First-principles data

- Ni₂Pt₃Ge₂Si₃ [Cmmm, orthorhombic]: GGA-PBE mean density of states in a window of roughly ±0.2 eV centred on E_F 0.407 states/eV per atom
- Ta2Nb2CN3 [I4/mmm], at 5 GPa: LAK mean density of states in a window of roughly ±0.2 eV centred on E_F 0.443 states/eV per atom
- cubic NbSrO₃, in the BaNbO₃ lattice: TPSS mean density of states in a window of roughly ±0.2 eV centred on E_F 0.257 states/eV per atom
- TiMoSe4 [P-6m2], -1.5% uniaxial strain along [0001]: PBE+D3(BJ) mean density of states in a window of roughly ±0.2 eV centred on E_F 0.236 states/eV per atom, ΔE vs. the undeformed cell 0.884 meV/atom, σ (uniaxial, tension positive) -0.958 GPa
- ordered Cd₀.₅Zn₂.₅P₂ [P4̄2m, tetragonal]: GGA-PBEsol (remark: doubtful) mean density of states in a window of roughly ±0.2 eV centred on E_F 0.123 states/eV per atom
- AuIn4 [C2/m], -0.8% uniaxial strain along [010]: GGA-PBEsol mean density of states in a window of roughly ±0.2 eV centred on E_F 0.398 states/eV per atom, ΔE vs. the undeformed cell 0.220 meV/atom, σ (uniaxial, tension positive) -0.353 GPa
- MoNbS₄ [P6̄m2, hexagonal], -0.75% axial strain in the [112̄0] direction: PBE+D2 mean density of states in a window of roughly ±0.2 eV centred on E_F 0.426 states/eV per atom
- BiTaSe4 [Cm], +1% biaxial strain in the (100) plane: PBE+D3(BJ) mean density of states in a window of roughly ±0.2 eV centred on E_F 0.345 states/eV per atom, ΔE vs. the undeformed cell 1.629 meV/atom, direction-averaged in-plane stress σ_ip (positive for tension) 1.145 GPa
- Co₂IrTa [P4/mmm, tetragonal], under an applied pressure of 15 GPa: LDA (VWN) mean density of states in a window of roughly ±0.2 eV centred on E_F 0.764 states/eV per atom, average Fermi velocity 3.350 10⁵ m/s
- In₂AsN [P4̄m2, tetragonal], ε_biax = -1% in the (001) plane: r2SCAN+rVV10 (remark: doubtful) mean density of states in a window of roughly ±0.2 eV centred on E_F 0.114 states/eV per atom
- Ru₂BaSrO₆ [Fm3̄m, cubic]: GGA-PBEsol mean density of states in a window of roughly ±0.2 eV centred on E_F 0.572 states/eV per atom, spin polarisation near the Fermi level 12.71 %
- Ta₂Zr [I4/mmm, tetragonal], +1.5% axial strain in the [001] direction: GGA-PBE mean density of states in a window of roughly ±0.2 eV centred on E_F 1.275 states/eV per atom, ΔE vs. the undeformed cell 1.851 meV/atom, σ (uniaxial, tension positive) 1.807 GPa
- Ga₄N₂PAs [P3m1, trigonal]: LDA mean density of states in a window of roughly ±0.2 eV centred on E_F 0.068 states/eV per atom
- Mo2NbN3 [P-6], +0.75% uniaxial strain along [0001]: r²SCAN mean density of states in a window of roughly ±0.2 eV centred on E_F 0.759 states/eV per atom, ΔE vs. the undeformed cell 0.782 meV/atom, σ (uniaxial, tension positive) 3.238 GPa
- moncheite (platinum ditelluride): GGA-PBEsol mean density of states in a window of roughly ±0.2 eV centred on E_F 0.388 states/eV per atom, average Fermi velocity 5.602 10⁵ m/s
- iron diantimonide [Pnnm, orthorhombic], ε_biax = -2.25% in the (010) plane: GGA-PBE (remark: doubtful) mean density of states in a window of roughly ±0.2 eV centred on E_F 0.366 states/eV per atom
- TaTiLi₂ [Pmm2, orthorhombic]: LDA mean density of states in a window of roughly ±0.2 eV centred on E_F 0.691 states/eV per atom, average Fermi velocity 4.087 10⁵ m/s
- SnLi₄SiP₄ [Amm2, orthorhombic]: LDA mean density of states in a window of roughly ±0.2 eV centred on E_F 0.224 states/eV per atom
- corundum vanadium(III) oxide: LDA (remark: doubtful) mean density of states in a window of roughly ±0.2 eV centred on E_F 0.441 states/eV per atom, spin polarisation near the Fermi level 1.56 %
- hafnium [Im3̄m, cubic]: PBEsol+SOC mean density of states in a window of roughly ±0.2 eV centred on E_F 1.810 states/eV per atom, average Fermi velocity 3.967 10⁵ m/s
- Na3SbAs2Cl2 [Fmm2], at 4.5 GPa: WC (remark: doubtful) mean density of states in a window of roughly ±0.2 eV centred on E_F 0.341 states/eV per atom
- Ba2TiMoO6 [Fm-3m]: GGA-PBEsol mean density of states in a window of roughly ±0.2 eV centred on E_F 0.344 states/eV per atom
- GaIn₂YSb₄ [Pmm2, orthorhombic]: GGA-PBE mean density of states in a window of roughly ±0.2 eV centred on E_F 0.475 states/eV per atom
- TiSi [Cmmm], +4.5% biaxial strain in the (001) plane: LDA mean density of states in a window of roughly ±0.2 eV centred on E_F 0.633 states/eV per atom, ΔE vs. the undeformed cell 31.88 meV/atom, direction-averaged in-plane stress σ_ip (positive for tension) 7.827 GPa